First-principles data

formula & space group & system & method & lowest ω_opt(Γ) (< 0 if imaginary) [1/cm] \\
\hline
MgAg2SiTe4 & I-42m, #121 & -1% biaxial strain in the (100) plane & DFT-HSE06 & 35.97 \\